Computed values

When Fe6NiPt in P4/mmm, no. 123 is calculated with DFT-PBEsol, the electronic DOS in a window of about ±0.4 eV centered on the Fermi energy is 1.026 states/eV per atom, the DOS spin polarization near E_F is -46.80 % and the highest spin moment of any atom is 2.692 μB.